With r2SCAN meta-GGA, we obtain for MnAgAu2 (P4/mmm) (remark: metallic, and in good metals electrons carry most of the heat) a bulk over shear modulus of 5.23, a longitudinal sound speed of 3.33 km/s, a transverse sound speed of 1.30 km/s, a mean sound speed of 1.48 km/s, a Debye temperature of 171 K and a minimum lattice thermal conductivity of 0.50 W/(m K).